Computed values

r2SCAN+rVV10 predicts that anatase (TiO2)_8 containing 7 substitutional Sn at Ti positions (single SQS, zero stress, space group P-42m) (remark: not checked against measurements) has a mean Sn–X distance (X = bonded atom) of 2.055 Å, an ECoN(Sn) of 6, a mean Ti–X distance (X = bonded atom) of 1.978 Å and an ECoN(Ti) of 6.